DFT results

crystal	space group	functional	result
Co2Si3	P-3m1	DFT-r2SCAN	volume 11.6 Å³ per atom
ordered Mg0.8Hg0.2S	R3m	DD-r2SCANH with spin-orbit coupling	theoretical band gap 2.99 eV